Computed values

a mean-field microkinetic model on optB88-vdW//rev-vdW-DF2 (worse than guessing on published processes) run on AB-type Ir-on-Ir(100) thermal ALD (A = Ir(acac)3, B = N2H4), doses: 10 Pa for 2 s then 100 Pa for 10 s, with 5 s purges, acac: acetylacetonate (remark: this model missed its lab check; the model has no sink for the precursor's carbon, so any that stays limits growth; saturation is unsure, as dense layers rebuild the surface; no growth of Ir, with solid C favoured; that may be false, as this functional puts deposition too far uphill) finished: net growth per cycle (GPC) of Ir at 100 °C = 0.00 atoms/nm², net growth per cycle (GPC) of Ir at 200 °C = 0.00 atoms/nm², net growth per cycle (GPC) of Ir at 300 °C = 0.12 atoms/nm²